{"compound": "La4O2Te3S", "space_group": "Cm", "method": "r²SCAN+D3(BJ)", "mean electron effective mass [electron masses]": 0.53}
{"compound": "rhombohedral MgSnPAs", "space_group": "R3m, #160", "method": "HSE06 hybrid DFT", "mean electron effective mass [electron masses]": 0.07}